Computed values

| Formula | Space group | System | Theory | Remark | Surface energy γ [J m⁻²] |
|---|---|---|---|---|---|
| Mg2O3Zn (100) surface | No. 36 | 9.8 Å film | HSEsol | doubtful: it includes the strain energy of another functional's geometry | 1.51 |